Simulation summary

[RPBE + dilute-defect thermodynamics] Al3Hf (space group I4/mmm), 0.2 at% Hf above stoichiometry, D0_22 (tI8) polymorph (remark: the same calculation in r2SCAN missed its lab check on diffusion in compounds): effective activation energy at 300 °C of diffusion by the Al vacancy, formation plus migration (in the basal plane) = 2.78 eV, effective activation energy at 300 °C of diffusion by the Hf vacancy, formation plus migration (in the basal plane) = 5.20 eV, effective activation energy at 300 °C of diffusion by the Al antisite-vacancy pair, formation plus migration (in the basal plane) = 7.96 eV, effective activation energy at 300 °C of diffusion by the Hf antisite-vacancy pair, formation plus migration (in the basal plane) = 2.74 eV, effective activation energy at 300 °C of diffusion by the divacancy, formation plus migration (in the basal plane) = 5.21 eV, effective activation energy at 300 °C of diffusion by the Al interstitial, formation plus migration (in the basal plane) = 2.26 eV